DFT results

compound & symmetry & functional & calculated widest gap in the density of states around E_F [eV] & calculated energy gap between occupied and unoccupied states [eV] \\
\hline
Cd2BiAsO6 & Cmc2_1, No. 36 & GW (G0W0@r2SCAN) & 3.843 & 3.843 \\
GaAl6PAs6 & R3m, No. 160 & HSE & 2.139 & 2.139 \\